Simulation summary

HSE06 on r²SCAN geometries predicts that an O atom (bonded to 2 In, 1 Ga and 1 Zn; 2.93 Å from the defect) at an O vacancy holding two H (charge 0; as two H on metals; the missing O was bonded to 2 In and 2 Zn; nearest metals In at 2.0 Å, Zn at 2.2 Å, In at 2.3 Å, Zn at 2.5 Å and Zn at 3.5 Å) in low-density amorphous InGaZnO4 (5.53 g/cm³) (remark: such values missed their lab check; a learned potential made the glass) has a ¹⁷O quadrupole coupling C_Q (eQV_zz/h) of -4.10 MHz.

LAK on r²SCAN geometries predicts that an O atom (bonded to 3 In and 1 Ga at 2.13 to 2.20 Å) in amorphous multicomponent oxide with In, Ga and Zn cations in a mole ratio of 5:1:3 (defect-free quenched configuration #4) (remark: such values missed their lab check; a learned potential made the glass) has a ¹⁷O quadrupole coupling C_Q (eQV_zz/h) of -1.67 MHz.

HSE06 on r²SCAN geometries predicts that an O atom (bonded to 3 In and 1 Zn; 2.93 Å from the defect) at an O vacancy holding one H (charge +1; as H on metal; the missing O was bonded to 2 In and 2 Zn; nearest metals In at 2.1 Å, Zn at 2.2 Å, In at 2.5 Å, Zn at 2.7 Å and Zn at 2.7 Å) in amorphous In-Zn oxide (In:Zn = 1:3) (remark: such values missed their lab check; a learned potential made the glass) has a ¹⁷O quadrupole coupling C_Q (eQV_zz/h) of 4.03 MHz.

DFT (r2SCAN) predicts that an O atom (bonded to 1 In, 2 Ga and 1 Zn; 3.16 Å from the defect) at an O vacancy holding one H (charge +1; as H on metal; the missing O was bonded to 2 In and 1 Ga; nearest metals In at 2.0 Å, In at 2.4 Å, Ga at 2.4 Å, Ga at 3.2 Å and Zn at 3.5 Å) in amorphous multicomponent oxide with In, Ga and Zn cations in a mole ratio of 3:1:2 (remark: such values missed their lab check; a learned potential made the glass) has a ¹⁷O quadrupole coupling C_Q (eQV_zz/h) of -2.67 MHz and an asymmetry parameter of the nuclear quadrupole interaction of 0.54.

LAK on r²SCAN geometries gives an O atom (bonded to 4 In; 3.45 Å from the defect) at an O vacancy holding one H (charge -1; as H on metal; the missing O was bonded to 3 In; nearest metals In at 1.4 Å, In at 1.9 Å, In at 2.3 Å, In at 3.1 Å and In at 3.8 Å) in amorphous In2O3 (remark: such values missed their lab check; a learned potential made the glass; metals trap two of the electrons, and in HSE06 such forms are almost never as stable as charge +1) a ¹⁷O quadrupole coupling C_Q (eQV_zz/h) of 3.41 MHz.

HSE06 on r²SCAN geometries gives an O atom (bonded to 2 In and 1 Ga at 1.86 to 2.29 Å) in amorphous multicomponent oxide with In, Ga and Zn cations in a mole ratio of 2:3:1 (defect-free quenched configuration #1) (remark: such values missed their lab check; a learned potential made the glass) a ¹⁷O quadrupole coupling C_Q (eQV_zz/h) of 5.14 MHz.

LAK on r²SCAN geometries predicts that an O atom (bonded to 1 In, 1 Ga and 1 Zn; 3.18 Å from the defect) at interstitial H (charge -1; as a hydroxyl; nearest metals Ga at 2.5 Å, Zn at 2.8 Å, In at 2.9 Å, Ga at 3.0 Å and Zn at 3.3 Å) in amorphous multicomponent oxide with In, Ga and Zn cations in a mole ratio of 1:1:2 (remark: such values missed their lab check; a learned potential made the glass; metals trap two of the electrons, and in HSE06 such forms are almost never as stable as charge +1; includes a lasting rearrangement of the glass) has a ¹⁷O quadrupole coupling C_Q (eQV_zz/h) of 3.75 MHz.

HSE06 on r²SCAN geometries predicts that an O atom (bonded to 1 Ga and 3 Zn; 2.73 Å from the defect) at interstitial H (charge -1; as H on metal; nearest metals Zn at 1.7 Å, In at 1.8 Å, Zn at 2.6 Å, Ga at 3.2 Å and Zn at 3.2 Å) in amorphous In-Ga-Zn oxide (In:Ga:Zn = 1:1:4) (remark: such values missed their lab check; a learned potential made the glass; usually not the lowest form at this charge) has a ¹⁷O quadrupole coupling C_Q (eQV_zz/h) of -2.88 MHz.

HSE06 on r²SCAN geometries gives an O atom (bonded to 2 In, 1 Ga and 1 Zn; to 1 In, 1 Ga and 1 Zn without the defect; 2.77 Å from the defect) at an O vacancy (charge +2; the missing O was bonded to 1 In and 2 Ga; nearest metals Ga at 2.3 Å, In at 2.5 Å, Ga at 2.6 Å, In at 3.1 Å and In at 3.6 Å) in amorphous multicomponent oxide with In, Ga and Zn cations in a mole ratio of 2:1:1 (remark: such values missed their lab check; a learned potential made the glass) a ¹⁷O quadrupole coupling C_Q (eQV_zz/h) of 3.10 MHz.

DFT (r2SCAN) gives an O atom (bonded to 2 Ga and 2 Zn; 2.83 Å from the defect) at an O vacancy holding two H (charge +2; as one H on metal and a hydroxyl; the missing O was bonded to 3 In and 1 Ga; nearest metals Ga at 1.8 Å, In at 2.3 Å, In at 2.5 Å, In at 2.5 Å and Ga at 3.6 Å) in amorphous multicomponent oxide with In, Ga and Zn cations in a mole ratio of 2:1:2 (remark: such values missed their lab check; a learned potential made the glass; the sign means little, as η is near 1) a ¹⁷O quadrupole coupling C_Q (eQV_zz/h) of 2.59 MHz and an asymmetry parameter of the nuclear quadrupole interaction of 0.92.

DFT (r2SCAN) predicts that an O atom (bonded to 3 In; 3.57 Å from the defect) at an O vacancy (charge 0; the missing O was bonded to 2 In and 1 Ga; nearest metals Ga at 1.8 Å, In at 2.1 Å, In at 2.6 Å, In at 3.1 Å and In at 3.2 Å) in amorphous In-Ga-Zn oxide (In:Ga:Zn = 10:1:1) (remark: such values missed their lab check; a learned potential made the glass; it may ionize in a larger cell) has a ¹⁷O quadrupole coupling C_Q (eQV_zz/h) of 4.69 MHz and an asymmetry parameter of the nuclear quadrupole interaction of 0.59.

DFT (r2SCAN) gives an O atom (bonded to 1 Ga and 2 Zn; 3.26 Å from the defect) at an O vacancy (charge 0; the missing O was bonded to 1 Ga and 2 Zn; nearest metals Ga at 1.6 Å, Zn at 1.6 Å, Zn at 1.7 Å, Zn at 3.2 Å and Ga at 3.3 Å) in amorphous ternary oxide containing gallium and zinc in a mole ratio of 1 to 5 (remark: such values missed their lab check; a learned potential made the glass; the sign means little, as η is near 1) a ¹⁷O quadrupole coupling C_Q (eQV_zz/h) of 4.76 MHz and an asymmetry parameter of the nuclear quadrupole interaction of 0.95.